TiTaO4 (P2/c) was studied in GGA-PBEsol, where its electronic density of states near the Fermi level (within about 0.4 eV) equals 0.449 states/eV per atom, its spin polarization near the Fermi level equals 56.49 % and its largest local magnetic moment (spin contribution) equals 0.618 μB.
nickel diantimonide(001) (Pa$\bar{3}$) (6.2 Å thick film) was studied in GGA-PBEsol, where its E$_{vac}$ − E$_{F}$ equals 4.39 eV.
CsKTl$_{2}$Se$_{4}$ (I422) was studied in DFT-LDA, where its polycrystalline shear modulus in the Voigt-Reuss-Hill approximation equals 12.84 GPa, its E$_{Hill}$ equals 32.97 GPa, its Γ-point frequency of the computational cell's topmost phonon branch equals 197.9 1/cm, its mixing energy relative to KTlSe$_{2}$ and CsTlSe$_{2}$ in the I4/mcm structure equals 14.47 meV atom⁻¹, its polycrystalline Poisson's ratio ν (Hill average) equals 0.284 and its polycrystalline longitudinal sound velocity equals 2.607 km/s.
BaCu$_{2}$HfSe$_{4}$ (I222) was studied in HISS, where its calculated E$_{g}$ equals 2.54 eV.